Simulation summary

With r2SCAN+rVV10, we obtain for the band of the antisymmetric Hf-O stretch of O bonded to three Hf and Mo (mixed with the Hf-O stretch of O bonded to Hf and Mo; Mo-O stretch of O bonded to three Hf and Mo; one mode per cell) at the reacting site after the step O-H* + MoO2Cl2 → O-MoO2Cl* + HCl on OH-covered monoclinic HfO<sub>2</sub>(-111) (2.3 terminal OH nm⁻², 2.3 bridging OH nm⁻²) (1.3 nm² surface cell) (remark: the product may have lower forms; less sure, as it couples to atoms that were held) a contribution of the assigned motion to the band of 41 %.